{"compound": "amorphous Al2O3 bearing 7.2 fluorine atoms per square nanometer", "system": "surface Al atom (bonded to F and 4 O, and to O of the adsorbate; 1.7 Å below the adsorbate-free surface's top heavy atom) beside intact adsorbed EtOH, coverage = 0.90/nm2", "method": "r2SCAN ΔSCF on r2SCAN+rVV10 geometries", "remark": "its lab check passed, but had no case like this; one small patch, and a learned potential made the glass; the surface is metastable, as it has a lower form", "XPS chemical shift of Al 2p3/2 from the substrate component [eV]": 0.71, "initial-state contribution to the Al 2p3/2 core-level shift relative to the substrate peak [eV]": 0.53, "relaxation contribution to the Al 2p3/2 chemical shift with respect to the substrate peak [eV]": 0.18}